{"formula": "Al3Au4InTi4", "sg": "#44", "xc": "PBEsol", "bulk modulus B [GPa]": 140}
{"formula": "Ti2NbCN2", "sg": "I4/mmm", "xc": "PBEsol", "bulk modulus B [GPa]": 304}